First-principles data

[r²SCAN+rVV10] InGaZnO₄ (amorphous, bare surface), surface Ga atom (bonded to 4 O, and to S of the adsorbate; 1.7 Å below the adsorbate-free surface's top heavy atom) beside intact adsorbed H2S, coverage 0.86 per nm² (remark: one small patch, and a learned potential made the glass; at best metastable, as a reacted form is lower): shortest bond length Ga-O = 1.84 Å, longest bond length Ga-O = 2.07 Å, bond length Ga-S (to the adsorbate) = 2.60 Å